Calculated properties

[r2SCAN] Ba3Sr4Ca3 [Pm]: mean Bader atomic volume of barium = 54.3 Å3, mean Bader atomic volume of strontium = 49.6 Å3, mean Bader atomic volume of calcium = 67.5 Å3
[r2SCAN+rVV10] C5H18Cl3N5O3RuS [P21]: mean Bader atomic volume of chlorine = 31.8 Å3
[r2SCAN+rVV10] neptunyl(VI) fluoride (NpO2F2) [No. 166]: mean Bader atomic volume of neptunium = 14.2 Å3, mean Bader atomic volume of oxygen = 17.0 Å3, mean Bader atomic volume of fluorine = 12.8 Å3
[r2SCAN] intermetallic SrCaMg2In2 [No. 164]: mean Bader atomic volume of strontium = 23.2 Å3, mean Bader atomic volume of calcium = 15.7 Å3, mean Bader atomic volume of magnesium = 12.3 Å3, mean Bader atomic volume of indium = 55.6 Å3
[r2SCAN] PrB2O4Cl [No. 2]: mean Bader atomic volume of praseodymium = 17.1 Å3, mean Bader atomic volume of boron = 1.5 Å3, mean Bader atomic volume of oxygen = 14.1 Å3, mean Bader atomic volume of chlorine = 28.9 Å3
[r2SCAN] scandium manganese germanide (ScMn6Ge6) [No. 71]: mean Bader atomic volume of scandium = 10.9 Å3, mean Bader atomic volume of manganese = 11.6 Å3, mean Bader atomic volume of germanium = 17.2 Å3
[r2SCAN] Sc2ZrAl5 [I4/mmm]: mean Bader atomic volume of scandium = 12.6 Å3, mean Bader atomic volume of zirconium = 16.8 Å3, mean Bader atomic volume of aluminum = 20.6 Å3
[r2SCAN] MnRhIr4 [C2/m]: mean Bader atomic volume of manganese = 9.2 Å3, mean Bader atomic volume of rhodium = 13.4 Å3, mean Bader atomic volume of iridium = 15.3 Å3
[r2SCAN] V2RhC [R-3m]: mean Bader atomic volume of vanadium = 8.7 Å3, mean Bader atomic volume of rhodium = 18.1 Å3, mean Bader atomic volume of carbon = 10.0 Å3
[r2SCAN+rVV10] cadmium bismuth bromide (Cd3Bi2Br2) [No. 2]: mean Bader atomic volume of cadmium = 23.2 Å3, mean Bader atomic volume of bismuth = 38.4 Å3, mean Bader atomic volume of bromine = 36.9 Å3
[r2SCAN] intermetallic Mo2CoRh5 [No. 38]: mean Bader atomic volume of molybdenum = 12.7 Å3, mean Bader atomic volume of cobalt = 10.9 Å3, mean Bader atomic volume of rhodium = 14.7 Å3
[r2SCAN] Al2W3GeSi3 [No. 5]: mean Bader atomic volume of tungsten = 18.7 Å3, mean Bader atomic volume of aluminum = 5.5 Å3, mean Bader atomic volume of germanium = 14.2 Å3, mean Bader atomic volume of silicon = 15.3 Å3
[r2SCAN+rVV10] ilmenite SnTiO3: mean Bader atomic volume of titanium = 6.7 Å3, mean Bader atomic volume of tin = 26.3 Å3, mean Bader atomic volume of oxygen = 14.0 Å3
[r2SCAN] ZnSbBO5 [C2/c]: mean Bader atomic volume of zinc = 10.2 Å3, mean Bader atomic volume of antimony = 8.6 Å3, mean Bader atomic volume of boron = 1.2 Å3, mean Bader atomic volume of oxygen = 12.4 Å3
[r2SCAN] intermetallic La4RhPt [No. 11]: mean Bader atomic volume of lanthanum = 27.7 Å3, mean Bader atomic volume of rhodium = 32.5 Å3, mean Bader atomic volume of platinum = 35.0 Å3
[r2SCAN] scandium gallium germanide (Sc3Ga2Ge3) [No. 108]: mean Bader atomic volume of scandium = 11.6 Å3, mean Bader atomic volume of gallium = 19.3 Å3, mean Bader atomic volume of germanium = 24.1 Å3
[r2SCAN+U] manganese tantalum oxide (MnTaO4) [No. 12]: mean Bader atomic volume of manganese = 8.1 Å3, mean Bader atomic volume of tantalum = 9.6 Å3, mean Bader atomic volume of oxygen = 14.4 Å3
[r2SCAN] ScRu2RhGa4 [R-3m]: mean Bader atomic volume of scandium = 10.2 Å3, mean Bader atomic volume of ruthenium = 18.9 Å3, mean Bader atomic volume of rhodium = 16.4 Å3, mean Bader atomic volume of gallium = 12.9 Å3
[r2SCAN] zirconium vanadium germanide (ZrVGe) [No. 139]: mean Bader atomic volume of zirconium = 15.5 Å3, mean Bader atomic volume of vanadium = 13.1 Å3, mean Bader atomic volume of germanium = 22.7 Å3
[r2SCAN+U] calcium plutonium oxide (Ca3PuO6) [No. 148]: mean Bader atomic volume of calcium = 12.3 Å3, mean Bader atomic volume of plutonium = 14.0 Å3, mean Bader atomic volume of oxygen = 16.6 Å3
[r2SCAN] Sr2LaPt4Sn3 [P-4m2]: mean Bader atomic volume of strontium = 20.1 Å3, mean Bader atomic volume of lanthanum = 22.3 Å3, mean Bader atomic volume of platinum = 29.1 Å3, mean Bader atomic volume of tin = 23.1 Å3
[r2SCAN+U] magnesium gallium vanadium oxide (MgGaVO4) [No. 91]: mean Bader atomic volume of magnesium = 4.4 Å3, mean Bader atomic volume of gallium = 8.8 Å3, mean Bader atomic volume of vanadium = 7.7 Å3, mean Bader atomic volume of oxygen = 12.8 Å3
[r2SCAN] intermetallic Ca5Cu2Ga [No. 140]: mean Bader atomic volume of calcium = 17.5 Å3, mean Bader atomic volume of copper = 36.1 Å3, mean Bader atomic volume of gallium = 59.9 Å3
[r2SCAN] BaBiP2O8 [No. 147]: mean Bader atomic volume of barium = 24.7 Å3, mean Bader atomic volume of bismuth = 15.7 Å3, mean Bader atomic volume of phosphorus = 2.9 Å3, mean Bader atomic volume of oxygen = 16.2 Å3
[r2SCAN] TiV2Ga3 [Cmmm]: mean Bader atomic volume of titanium = 11.2 Å3, mean Bader atomic volume of vanadium = 12.4 Å3, mean Bader atomic volume of gallium = 17.4 Å3
[r2SCAN] intermetallic Re6CoPd [No. 187]: mean Bader atomic volume of rhenium = 14.6 Å3, mean Bader atomic volume of cobalt = 11.0 Å3, mean Bader atomic volume of palladium = 14.0 Å3
[r2SCAN+U] Fe2CrO5 [C2/c]: mean Bader atomic volume of iron = 7.7 Å3, mean Bader atomic volume of chromium = 6.8 Å3, mean Bader atomic volume of oxygen = 11.8 Å3
[r2SCAN] AlBa3HO4 [No. 62]: mean Bader atomic volume of barium = 24.2 Å3, mean Bader atomic volume of aluminum = 3.4 Å3, mean Bader atomic volume of oxygen = 16.5 Å3, mean Bader atomic volume of hydrogen = 13.4 Å3
[r2SCAN+rVV10] intermetallic Rb3Au3Bi2 [No. 166]: mean Bader atomic volume of rubidium = 28.8 Å3, mean Bader atomic volume of gold = 30.4 Å3, mean Bader atomic volume of bismuth = 43.4 Å3
[r2SCAN] intermetallic La7Ru2Ag2 [No. 44]: mean Bader atomic volume of lanthanum = 27.9 Å3, mean Bader atomic volume of ruthenium = 31.0 Å3, mean Bader atomic volume of silver = 34.0 Å3
[r2SCAN+U] quadruple perovskite Mn4Cu3DyO12: mean Bader atomic volume of dysprosium = 12.1 Å3, mean Bader atomic volume of copper = 9.4 Å3, mean Bader atomic volume of manganese = 6.7 Å3, mean Bader atomic volume of oxygen = 10.3 Å3
[r2SCAN] Sc2TeS [No. 160]: mean Bader atomic volume of scandium = 11.9 Å3, mean Bader atomic volume of tellurium = 34.7 Å3, mean Bader atomic volume of sulfur = 26.0 Å3